Calculated properties

Y3Te4 (No. 65) by Ziman's formula (on r2SCAN's electron-phonon coupling, with PBEsol's spin-orbit correction) → rise of the phonon-limited resistivity with temperature at 300 K in r2SCAN, with any correction for spin-orbit coupling 0.350 % per K